## CsAgCdS2 [I-4m2]
SevenNet-0 (machine-learned potential) results
bulk modulus: 21 GPa

## stannite CdCu2S4Sn [I-42m], uniaxially strained by +0.5% along [100]
GGA-PBEsol results
volume: 21 Å³ per atom

## AgCsSe [Cmcm]
PBEsol0 results
calculated smallest direct gap: 3.412 eV

## HfTiTa2Se2Te6 [P1]
r2SCAN+D3(BJ)-ATM results
remark: doubtful: it includes the strain energy of another functional's geometry
formation energy: -0.8 eV per atom

## CoFe4Ni15 [P4/mmm], at 3 GPa
r2SCAN+rVV10 results
calculated band gap: 0.0 eV

## Ga8HfMn3 [P3m1], at 3 GPa
GGA-PBEsol results
magnetic moment: 0.8 μB per atom

## Cd4SSe2Te [Amm2], at 2 GPa
vdW-DF-cx results
calculated smallest direct gap: 0.260 eV

## Ag2Cs2MgS4Zn [C222]
HSEsol results
calculated band gap: 3.1 eV